Simulation summary

RPBE-D3//r2SCAN+rVV10 predicts that GaMe3 adsorbed on fluorinated rutile SnO2(110), with 4.7 terminal F and 4.7 bridging F per nm² (coverage 0.78 per nm², reacted: split into GaCH3 (on F and O) and C2H6 (unbound), 2 Ga-C bonds opened and 1 C-C bond formed) (remark: not checked against measurements; electrons probably enter the slab's conduction band, so it's sensitive to the cell and method; depends on the slab's thickness; other products may be lower) has a reactive adsorption energy E_ads vs. gas-phase adsorbate (more negative = stronger binding) of -2.85 eV.

RPBE predicts that HF adsorbed on bare RuO2(110) (coverage 0.85 per nm², reacted: split into F (on Ru) and H (on O), 1 F-H bond opened) (remark: the same calculation in r2SCAN+rVV10 missed its lab check; the slab's magnetism is unchecked) has a reactive adsorption energy E_ads vs. gas-phase adsorbate (more negative = stronger binding) of -1.15 eV.

r2SCAN+rVV10 gives SiHCl3/(2×2)-O/Ru(0001) with a quarter monolayer of hcp-site O (coverage 0.99 per nm², reacted: split into SiCl2 (on O and Ru), H (on Ru) and Cl (on Ru), 1 Si-H and 1 Si-Cl bonds opened) (remark: not checked against measurements) a reactive adsorption energy E_ads vs. gas-phase adsorbate (more negative = stronger binding) of -2.98 eV.

r2SCAN+rVV10 predicts that SiH3(NEt2) adsorbed on bare α-Al2O3(0001) (coverage 0.73 per nm², reacted: split into SiC4H12N (on Al and O) and H (on Al), 1 Si-H bond opened) (remark: not checked against measurements; other products may be lower) has a reactive adsorption energy E_ads vs. gas-phase adsorbate (more negative = stronger binding) of -2.62 eV.

r2SCAN+rVV10 gives HF adsorbed on fluorinated monoclinic HfO2(001), with 7.6 bridging F per nm² (coverage 0.95 per nm², reacted: split into F (on Hf) and H (on O), 1 F-H bond opened) (remark: not checked against measurements; one of several forms of this termination; the surface is metastable, as it has a lower form) a reactive adsorption energy E_ads vs. gas-phase adsorbate (more negative = stronger binding) of -1.67 eV.

ωB97M-V//r2SCAN+rVV10 predicts that SiCl2 on amorphous SiO2 with 4.1 OH/nm² (coverage 0.69 per nm², reacted: its Si on 1 O and 1 Si, inserted into a surface bond, and in the surface 1 Si-O bond opened) (remark: the same calculation in r2SCAN+rVV10 missed its lab check; one small patch, and a learned potential made the glass; the surface is metastable, as it has a lower form; other products may be lower) has a reactive adsorption energy E_ads vs. gas-phase adsorbate (more negative = stronger binding) of -1.84 eV.

RPBE-D3//r2SCAN+rVV10 predicts that HCl/bixbyite-Y2O3(111) (clean surface) (coverage 0.52 per nm², reacted: split into Cl (on Y) and H (on O), 1 Cl-H bond opened) (remark: not checked against measurements; other products may be lower) has a reactive adsorption energy E_ads vs. gas-phase adsorbate (more negative = stronger binding) of -3.06 eV.

rev-vdW-DF2//r2SCAN+rVV10 predicts that atomic O on NH2/NH-covered β-Si3N4(10-10) (4.5 and 4.5 per square nanometre, respectively) (coverage 0.76 per nm², reacted: NOH2 (with NH2 from the surface, on Si)) (remark: not checked against measurements; other products may be lower) has a reactive adsorption energy E_ads vs. gas-phase adsorbate (more negative = stronger binding) of -3.72 eV.

HSE06-D3//r2SCAN+rVV10 gives (3-dimethylaminopropyl)dimethylindium adsorbed on bare β-Ga2O3(010) (coverage 0.73 per nm², reacted: split into InC6H15N (on Ga and O) and CH3 (on Ga), 1 In-C bond opened) (remark: not checked against measurements; the surface is metastable, as it has a lower form; other products may be lower) a reactive adsorption energy E_ads vs. gas-phase adsorbate (more negative = stronger binding) of -3.64 eV.

HSE06-D3//r2SCAN+rVV10 predicts that BCl3 on a Si(100)-(2×1) slab whose dimers each hold one OH and one H, with all OH on the same side of the row (coverage 0.85 per nm², reacted: split into BOHCl2 (with OH from the surface, unbound) and Cl (on Si), 1 B-Cl bond opened) (remark: not checked against measurements; other products may be lower) has a reactive adsorption energy E_ads vs. gas-phase adsorbate (more negative = stronger binding) of -1.41 eV.

HSE06-D3//r2SCAN+rVV10 gives MoO2Cl2 adsorbed on fluorinated wurtzite ZnO(10-10), with 11.9 F per nm² (coverage 0.75 per nm², reacted: split into MoO2Cl (on F, O and Zn) and Cl (on Zn), 1 Mo-Cl bond opened) (remark: not checked against measurements; the surface is metastable, as it has a lower form; other products may be lower) a reactive adsorption energy E_ads vs. gas-phase adsorbate (more negative = stronger binding) of -1.57 eV.

rev-vdW-DF2//r2SCAN+rVV10 gives SiH2I2 adsorbate on a bare m-ZrO2(-111) slab (coverage 0.75 per nm², reacted: split into SiH2I (on O and Zr) and I (on Zr), 1 I-Si bond opened) (remark: not checked against measurements; other products may be lower) a reactive adsorption energy E_ads vs. gas-phase adsorbate (more negative = stronger binding) of -2.49 eV.

vdW-DF2 gives PhSH adsorbed on bare Co(0001) (coverage 1.19 per nm², reacted: split into C6H5S (on Co) and H (on Co), 1 S-H bond opened) (remark: the same calculation in r2SCAN+rVV10 missed its lab check; other products may be lower) a reactive adsorption energy E_ads vs. gas-phase adsorbate (more negative = stronger binding) of -1.54 eV.

r2SCAN+rVV10 gives SiHCl3 adsorbed on the clean Rh(111) surface (coverage 1.01 per nm², reacted: split into SiCl2 (on Rh), H (on Rh) and Cl (on Rh), 1 Si-H and 1 Si-Cl bonds opened) (remark: this method missed its lab check; other products may be lower) a reactive adsorption energy E_ads vs. gas-phase adsorbate (more negative = stronger binding) of -3.49 eV.

r2SCAN+rVV10 gives SiH2Cl2 adsorbed on the clean Al(111) surface (coverage 0.91 per nm², reacted: split into SiH2Cl (on Al) and Cl (on Al), 1 Si-Cl bond opened) (remark: this method missed its lab check; other products may be lower) a reactive adsorption energy E_ads vs. gas-phase adsorbate (more negative = stronger binding) of -0.82 eV.

RPBE-D3//r2SCAN+rVV10 predicts that SiCl4 adsorbed on fluorinated bixbyite In2O3(111), with 10.1 F per nm² (coverage 0.56 per nm², reacted: split into SiFCl2 (with F from the surface, on In and O) and 2 × Cl (on In), 2 Si-Cl bonds opened) (remark: not checked against measurements; one of several forms of this termination; other products may be lower) has a reactive adsorption energy E_ads vs. gas-phase adsorbate (more negative = stronger binding) of -1.20 eV.

r2SCAN+rVV10 gives HNMe2 adsorbed on hydroxylated anatase TiO2(001), with 4.7 terminal OH per nm² (coverage 0.78 per nm², reacted: C2H8N (with H from the surface, unbound)) (remark: not checked against measurements; the real surface's reconstruction is left out; other products may be lower) a reactive adsorption energy E_ads vs. gas-phase adsorbate (more negative = stronger binding) of -1.39 eV.

rev-vdW-DF2//r2SCAN+rVV10 gives Sn(NMe2)4 adsorbed on bare Si0.5Ge0.5(100), with buckled dimers (p(2×2)) (coverage 0.82 per nm², reacted: split into SnC6H18N3 (on Ge and Si) and C2H6N (on Si), 1 Sn-N bond opened) (remark: the same calculation in r2SCAN+rVV10 missed its lab check; one random arrangement of the alloy; other products may be lower) a reactive adsorption energy E_ads vs. gas-phase adsorbate (more negative = stronger binding) of -4.66 eV.

RPBE-D3//r2SCAN+rVV10 predicts that ClF3 adsorbed on germanium (100)-(2×1) terminated with one Cl per dimer atom (coverage 0.78 per nm², reacted: split into Cl (on Ge) and 3 × F (on Ge), 3 Cl-F bonds opened) (remark: not checked against measurements; other products may be lower) has a reactive adsorption energy E_ads vs. gas-phase adsorbate (more negative = stronger binding) of -6.63 eV.

HSE06-D3//r2SCAN+rVV10 predicts that F* on GaN(10-10) (1 NH2 per top-layer Ga, 1 H per top-layer N) (coverage 1.01 per nm², reacted: on 1 Ga, H2N came loose from the slab, and in the surface 1 Ga-N bond opened) (remark: not checked against measurements; other products may be lower) has a reactive adsorption energy E_ads vs. gas-phase adsorbate (more negative = stronger binding) of -2.31 eV.

ωB97M-V//r2SCAN+rVV10 gives F2 adsorption on AlN(0001) covered by NH2 on 0.75 and NH3 on 0.25 of the top Al atoms (coverage 1.00 per nm², reacted: split into HF (with H from the surface, unbound) and F (on Al), 1 F-F bond opened) (remark: not checked against measurements; the slab has an unscreened polarization field) a reactive adsorption energy E_ads vs. gas-phase adsorbate (more negative = stronger binding) of -5.41 eV.

r2SCAN+rVV10 gives HfCl4 on the unpassivated, Ti-terminated (111) surface of TiN (coverage 1.08 per nm², reacted: split into HfCl3 (on Ti) and Cl (on Ti), 1 Hf-Cl bond opened) (remark: this method missed its lab check; the slab's magnetism is unchecked; the slab's magnetism is probably much exaggerated; other products may be lower) a reactive adsorption energy E_ads vs. gas-phase adsorbate (more negative = stronger binding) of -4.28 eV.

RPBE predicts that adsorption of HF on Ta-terminated θ-TaN(0001) (bare) (coverage 1.12 per nm², reacted: split into F (on Ta) and H (on Ta), 1 F-H bond opened) (remark: the same calculation in r2SCAN+rVV10 missed its lab check; the surface is metastable, as it has a lower form) has a reactive adsorption energy E_ads vs. gas-phase adsorbate (more negative = stronger binding) of -2.93 eV.

r2SCAN+rVV10 gives SiCl4 on amorphous InGaZnO4 with 6.9 OH/nm² (coverage 0.86 per nm², reacted: split into SiCl3 (on O) and Cl (on Ga), 1 Si-Cl bond opened) (remark: not checked against measurements; one small patch, and a learned potential made the glass; the surface is metastable, as it has a lower form; other products may be lower) a reactive adsorption energy E_ads vs. gas-phase adsorbate (more negative = stronger binding) of -2.56 eV.